First-principles data

r2SCAN+D3(BJ)-ATM run on Mg2TiAu3 in P4/mmm, No. 123 finished: electronic DOS in a window of about ±0.2 eV centered on the Fermi energy = 0.464 states/eV per atom, DOS spin polarization near E_F = 15.35 %, largest single-site spin moment (m_max) = 0.938 Bohr magnetons
PBEsol run on AgCu2PS4 in Pmn2_1, No. 31 finished: formation energy per atom = -0.29 eV/atom